Calculated properties

Ta1 W3 (Pmm2) | r²SCAN (remark: doubtful) | near-Fermi-level density of states (DOS, window half-width ≈ 0.2 eV) 0.671 states/eV per atom